## rhombohedral Ge4 Ni2 Pd1 (#166)
r2SCAN meta-GGA results
lowest ω_opt(Γ) (< 0 if imaginary): 78.66 1/cm

## monoclinic S1 Te1 Ti1 (#12)
vdW-DF2 results
computed band-gap energy: 0.00 eV

## AuScS2 (R-3m)
r2SCAN meta-GGA results
E_f: -1.42 eV atom⁻¹

## trigonal Cd3 S1 Se2 (#156)
Stillinger-Weber (force field) results
volume per atom: 26.7 Å³/atom

## trigonal Ba3 O1 S2 (#164), uniaxial [1-100] strain of +2.4%, laterally clamped
r2SCAN meta-GGA results
E_strained − E_unstrained: 3.553 meV per atom
uniaxial stress σ (positive in tension): 1.596 GPa

## rhombohedral Al4 Co3 Pt1 (#146)
PBEsol+SOC results
electronic DOS in a window of about ±0.4 eV centered on the Fermi energy: 0.807 states/eV per atom
maximum spin magnetic moment on a single atom: 0.295 μB
maximum on-site orbital magnetic moment (absolute value): 0.014 μB

## orthorhombic Pd1 Pt1 W1 (#63), (100) biaxial strain, ε = +2.4%
PET-MAD-S 1.6 (machine-learned potential) results
E_strained − E_unstrained: 26.58 meV per atom
average of the two in-plane principal stresses (tension taken as positive): 11.29 GPa

## CuAl7 (Pmmm)
DFT (PBEsol) results
EPC constant λ: 0.448
300 K electron mean free path: 15.08 nm

## hexagonal Ir1 K1 S2 (#194)
HSE06 hybrid DFT results
computed band-gap energy: 2.26 eV

## CsNa2P (Pmmn)
r2SCAN0 results
volume per atom: 31.6 Å³/atom

## monoclinic Al1 B4 Ga3 Ta4 (#8)
r2SCAN meta-GGA results
electronic DOS in a window of about ±0.4 eV centered on the Fermi energy: 0.318 states/eV per atom
highest phonon frequency at q = 0 for the cell used in the calculation: 850.1 1/cm
enthalpy of mixing ΔH_mix from the Cmcm end members TaAlB and TaGaB: -0.974 meV per atom

## orthorhombic K2 Li1 Na1 S1 Se1 (#25), (100) biaxial strain, ε = +1%
DFT (PBEsol) results
E_strained − E_unstrained: 0.787 meV per atom
average of the two in-plane principal stresses (tension taken as positive): 0.500 GPa

## hexagonal Cu4 Sc3 Si2 (#189)
HSE06 hybrid DFT results
computed band-gap energy: 0.00 eV

## monoclinic Ga2 In3 N8 Sc3 (#10), (010) biaxial strain, ε = -2.4%
DFT (PBEsol) results
remark: without LO-TO splitting
maximum zone-center phonon frequency (no LO-TO splitting): 657 1/cm

## monoclinic Ca2 N3 Nb1 (#15)
HSE06 hybrid DFT results
E_f: -1.23 eV atom⁻¹

## rhombohedral In4 O9 Sr3 (#146)
r2SCAN meta-GGA results
E_f: -2.26 eV atom⁻¹

## rhombohedral Cl6 Na2 Pb1 Sr1 (#146), strained +1.12% in shear between [11-20] and [1-100]
HSE06 hybrid DFT results
computed min. direct gap: 5.378 eV

## eta-AuSn4 (Ccce), +3% uniaxial strain along [100], other dimensions held
r2SCAN meta-GGA results
mean nearest-neighbour distance: 2.917 angstrom
shortest Au nearest-neighbour distance: 2.917 angstrom
distance from gold to the furthest atom in its first coordination sphere: 2.920 angstrom

## orthorhombic Al1 Zn1 Zr2 (#47)
DFT (PBEsol) results
remark: without LO-TO splitting
maximum zone-center phonon frequency (no LO-TO splitting): 294 1/cm

## rhombohedral Ni1 Sr1 Zn2 (#160)
PET-OMat-S (machine-learned potential) results
E_f: -0.24 eV atom⁻¹

## ZrCu2Hg (Fm-3m)
PBEsol+SOC results
remark: without LO-TO splitting
maximum zone-center phonon frequency (no LO-TO splitting): 205 1/cm

## In2Al2P3N (Pmm2)
r2SCAN meta-GGA results
crystallographic density Dx: 4.062 g/cm^3
mean nearest-neighbour distance: 2.302 angstrom
a-axis lattice constant: 3.792 angstrom
b-axis length: 3.916 angstrom
c-axis lattice parameter: 10.75 angstrom
mean bond length between the N site and its 4 nearest neighbours: 2.153 angstrom

## orthorhombic O8 Sn2 Ti1 V1 (#71)
DFT (PBEsol) results
maximum spin magnetic moment on a single atom: 0.822 μB

## LaYAl2 (P4/mmm)
DFT (PBEsol) results
remark: doubtful
⟨vF⟩: 4.301 10⁵ m/s